formula & system & method & remark & initial-state Ti 2p binding-energy shift caused by the defect (one atom 3.5 Å from the defect's centre, the 2nd highest in value of 3 sorts there) [eV] & initial-state Ti 2p binding-energy shift caused by the defect (one atom 3.5 Å from the defect's centre, the highest in value of 3 sorts there) [eV] \\
\hline
TiN(001)/a-HfO2/TiN(001) (+5.2 O/nm²) & Si on Ti's site (0.9 Å outside the electrode's outer plane; nearest its centre are Si at 0.0 Å, O at 1.7 Å and O at 1.7 Å) in a stack & PBEsol on r2SCAN geometries & atoms' shifts narrowly missed their lab check; one small model of the interface; the stack has a lower, rebuilt form; includes a wider rearrangement of the stack; atoms move off their sites & 0.19 & 0.72 \\